Simulation summary

Within DFT (r2SCAN), the 197Au Mössbauer spectrum of In2AuPd2Mg5 [No. 127] is found to have a ΔEQ(Au) of -0.46 mm/s, a gold electric field gradient (Vzz) of -4.35 ×10²¹ V/m² and a η of the EFG at Au of 0.00. Within DFT (r2SCAN), SnPt2Rh8 [No. 12] is found to have a platinum electric field gradient (Vzz) of -1.67 ×10²¹ V/m² and a η of the EFG at Pt of 0.14. F_O in ZnBa2Si2O7 [No. 15] (Wyckoff position 8f (0.11, 0.13, 0.13), at the chemical potential limit most favorable to the defect) was studied in r2SCAN with HSE06 band edges, where its formation energy with the Fermi level at midgap equals 0.46 eV. Within HSE06 with spin–orbit coupling, holes in trigonal Ge2Sb2Te5 is found to have a (PF/τ)_max (300 K, abs(S) ≥ 100 μV/K) of 21 ×10¹⁰ W/(m K² s). Within r2SCAN with spin–orbit coupling, RuCo2Sc6 [No. 71] is found to have a magnetocrystalline anisotropy coefficient of 0.044 MJ/m³ and a magnetocrystalline anisotropy (MCA) of 0.023 meV per magnetic atom. K3Mo2Br9 [P63/m] was studied in r2SCAN with spin–orbit coupling, where its magnetocrystalline anisotropy coefficient equals 0.0037 MJ/m³ and its magnetocrystalline anisotropy (MCA) equals 0.0050 meV per magnetic atom. Within r2SCAN+rVV10 with HSE06 band edges, Nb_Zr in ZrNBr [No. 166] (at the chemical potential limit most favorable to the defect) (remark: further charges may be stable) is found to have a formation energy (charge +1, Fermi level at VBM) of -1.43 eV and a formation energy (charge 0, Fermi level at VBM) of 0.84 eV. Within HSE06 with spin–orbit coupling, holes in Ca3SiN3F [No. 15] is found to have a highest power factor normalised by the relaxation time at 300 K of 9.5 ×10¹⁰ W/(m K² s) and a highest power factor normalised by the relaxation time at 600 K of 12 ×10¹⁰ W/(m K² s). Ta2AgSe2S4 [No. 12] was studied in r2SCAN+rVV10, where its shortest Ta–S bond length equals 2.48 Å, its shortest Ag–S bond length equals 2.49 Å and its shortest Ag–Se bond length equals 2.59 Å. Within r2SCAN+U, VAlGaF6 [No. 149] is found to have a square root of the c-axis mean-square displacement (MSD) of F at 298 K of 0.163 Å and an rms displacement of F perpendicular to c at 298 K of 0.133 Å. MnCoP2O7 [No. 1] (300 K) was studied in r2SCAN+U, where its % of heat-carrying phonon scattering from 4ph processes equals 31. RhNi8Fe2 [No. 12] was studied in r2SCAN with spin–orbit coupling, where its orbital magnetic moment of iron with spins along [−0.87 0 1] equals 0.056 μB, its orbital magnetic moment of rhodium with spins along [−0.87 0 1] equals 0.038 μB and its Fe orbital moment for magnetization along the b axis equals 0.055 μB. Within DFT (r2SCAN), Ir4SrSi2 [No. 136] is found to have an Ir quadrupolar coupling magnitude of 275 MHz and a highest zero-field quadrupole resonance frequency of the Ir nuclei of 138 MHz. Within hybrid DFT (HSE06), PaAl4Cu3O12 [No. 204] is found to have a largest absolute integrated magnetization in any Cu atomic sphere of 0.75 μB. The 197Au Mössbauer spectrum of Y3Pd2Au [P21/m] was studied in DFT (r2SCAN), where its ΔEQ(Au) equals -2.09 mm/s, its gold electric field gradient (Vzz) equals -18.3 ×10²¹ V/m² and its η of the EFG at Au equals 0.68. PtNi2Ta2 [No. 127] was studied in DFT (r2SCAN), where its platinum electric field gradient (Vzz) equals 25.5 ×10²¹ V/m² and its η of the EFG at Pt equals 0.00.